DFT results

## tetragonal Mo5B3 (No. 140)
anisotropic Eliashberg theory in r²SCAN results
Tc (anisotropic Eliashberg, r2SCAN, any SOC correction included): 6.9 K

## Sc4ZrN5 (I4/m), spin-orbit: if heavy
anisotropic Eliashberg theory in r²SCAN results
Tc (anisotropic Eliashberg, r2SCAN, any SOC correction included): 0.0 K

## tetragonal La4Mg (No. 87), spin-orbit: if heavy
anisotropic Eliashberg theory in r²SCAN results
Tc (anisotropic Eliashberg, r2SCAN, any SOC correction included): 8.3 K

## cubic ZrCu2Zn (No. 225)
anisotropic Eliashberg theory in r²SCAN results
Tc (anisotropic Eliashberg, r2SCAN, any SOC correction included): 0.0 K